Calculated properties

With r2SCAN+rVV10 with HSE06 band edges, we obtain for an interstitial Al atom in rock salt PbSe in Fm3̄m, cubic (with the pure elements as reservoirs) (remark: a lower state may be missing; not checked against measurements) a formation energy (EF = Eg/2) of 0.20 eV and a thermodynamically stable charge state at EF = E_VBM + Eg/2 of 3 e.
With r2SCAN+rVV10, we obtain for the reaction O-H* + Zr(NMe2)4 → O-Zr(NMe2)3* + HNMe2 (first ligand exchange) on hydroxylated monoclinic ZrO2(-111), with 2.3 terminal OH, 2.3 bridging OH and 2.3 H2O per nm² (1.33 nm² cell) (remark: other bonds change too) a Bader charge of reacting H (TS) of 0.58 e, a Bader charge of reacting Zr (TS) of 2.45 e and a Bader charge of reacting N (TS) of -1.24 e.
Calculations on Si–H oxidation in SiH(SiH₃)₂–H (Si model cluster) by HO₂⁻(aq) (6 further explicit waters, etchant at 1 mol/L, multistep oxidation) with r2SCAN-D4/SMD//B3LYP-D4 (remark: this method missed its lab check; the change with temperature is unreliable) yield a log10 of the per-bond transition state theory rate in s⁻¹ at 80 °C in 1 M etchant of 4.7.
Calculations on the gas-phase insertion Ta(CH3)3Cl2 + SiF2 → Ta(SiClF2)(CH3)3Cl with collision-limit rate theory on PW6B95-D3(BJ)//ωB97X-D3(BJ) (remark: the same calculation in ωB97M-V missed its lab check on rates; no saddle was found, and the real rate may be far lower; may be far slower at low pressure) yield a log10 of the upper-bound bimolecular rate constant in cm³/(molecule·s) at 100 °C (high-pressure limit) of -9.5, a log10 of the upper-bound bimolecular rate constant in cm³/(molecule·s) at 200 °C (high-pressure limit) of -9.5, a log10 of the upper-bound bimolecular rate constant in cm³/(molecule·s) at 300 °C (high-pressure limit) of -9.4 and a log10 of the upper-bound bimolecular rate constant in cm³/(molecule·s) at 400 °C (high-pressure limit) of -9.5.